3C-carborundum in F-43m, substitutional nickel impurity at the silicon site, 3C polytype, charge -1, spin 3/2, about Td symmetry, nucleus: Si with 4 C at 1.85 to 1.90 Å, 3.07 Å from the atom with the most spin, mean of 12 alike / PBEsol on HSE06 geometries (remark: the isotropic part lacks core polarization) / isotropic ²⁹Si hyperfine coupling a: -0.88 MHz / axial ²⁹Si hyperfine coupling b (A∥ = a + 2b): -0.38 MHz